Computed values

CaNi2Cd (R-3m)
functional: GGA-PBEsol
min. optical phonon freq. at Γ (imag. as negative): 77.18 cm⁻¹

ScCuIn (#194)
functional: HSE
min. optical phonon freq. at Γ (imag. as negative): 38.54 cm⁻¹

TlYTe$_2$ (#160), in the TlBiTe$_2$ lattice
functional: DFT-LDA
min. optical phonon freq. at Γ (imag. as negative): 46.66 cm⁻¹

Ge$_2$Sn$_4$Se$_5$Te (#156), ε$_{biax}$ = -1.5% in the (11$\bar{2}$0) plane
functional: r²SCAN
min. optical phonon freq. at Γ (imag. as negative): 23.57 cm⁻¹

Rh3Ir (Pm-3m), +3% uniaxial strain along [001]
functional: PET-OMat-S (machine-learned potential)
min. optical phonon freq. at Γ (imag. as negative): 127.1 cm⁻¹

CoPt5 (P-62m)
functional: EAM (force field)
min. optical phonon freq. at Γ (imag. as negative): 77.75 cm⁻¹

CdZn$_4$Te$_5$ (#160)
functional: HISS
min. optical phonon freq. at Γ (imag. as negative): 28.33 cm⁻¹

In7N3Sb4 (R3), at 2 GPa
functional: PET-OMAD-S (machine-learned potential)
min. optical phonon freq. at Γ (imag. as negative): 34.02 cm⁻¹

Pd$_3$Al (#221)
functional: r²SCAN
min. optical phonon freq. at Γ (imag. as negative): 123.2 cm⁻¹

ZrInZn2 (I-4m2)
functional: GGA-PBEsol
min. optical phonon freq. at Γ (imag. as negative): 50.98 cm⁻¹

Hf$_2$CrPd (#225)
functional: PET-OMat-S (machine-learned potential)
min. optical phonon freq. at Γ (imag. as negative): 135.8 cm⁻¹

GaAl5As6 (P-4m2)
functional: GGA-PBEsol
min. optical phonon freq. at Γ (imag. as negative): 59.15 cm⁻¹
orientation-averaged phonon thermal conductivity at room temperature: 39.87 W/(m·K)
κ$_L$ (⊥ c, 300 K): 43.93 W/(m·K)
c-axis κ$_{lat}$ at room temperature: 31.75 W/(m·K)
average lattice thermal conductivity of the isotopically pure crystal at room temperature: 40.08 W/(m·K)